Simulation summary

| crystal | space group | method | result |
|---|---|---|---|
| Y2Ni4In3 | Cmce, orthorhombic | DFT-r2SCAN | unscreened intraband plasma energy 3.10 eV; lowest bare plasma energy over all polarisations 2.90 eV; lowest plasmon energy 13.15 eV; −ε′/ε″ (633 nm) 0.18; opaque-surface solar absorptance α_sol 41 %; VLT (10 nm film) 30 % |
| NiCu4Al5 | C2/m | DFT-r2SCAN | colour parameter L* 75; CIELAB red-green coordinate a* 1; b* coordinate in CIELAB colour space -8; chroma (C*ab) 8 |